Compound & Case & Theory & Remark & Transition level above valence band of amorphous InGa3Zn2O8 (+2/+1) [eV] \\
\hline
V_O with 2 N substituting for 2 adjacent O, near the amorphous HfO2/amorphous InGa3Zn2O8 interface & 0.2 Å into the amorphous HfO2 from interface 1 & TASK & one site in one model; a metastable level in HSE06; the glass itself may hold the carrier; includes a wider rearrangement of the stack; the same calculation in HSE06 missed its lab check & 2.58 \\